[HSE06] Cu1 Ga2 Pt1 Sr1 [P4/nmm], ε_biax = +0.5% in the (001) plane: calculated VBM–CBM gap = 0.00 eV
[GW (G₀W₀@HSE06)] C3 In3 Sc1 [P63/mmc]: calculated VBM–CBM gap = 1.02 eV